monoclinic Rb3Sn2(SO4)2Cl3 (C2/m, monoclinic) by r²SCAN -> one-dimensional rms displacement of Rb atoms at 0 K 0.056 Å, one-dimensional rms displacement of Sn atoms at 0 K 0.048 Å, one-dimensional rms displacement of S atoms at 0 K 0.048 Å, one-dimensional rms displacement of Cl atoms at 0 K 0.073 Å, one-dimensional rms displacement of O atoms at 0 K 0.070 Å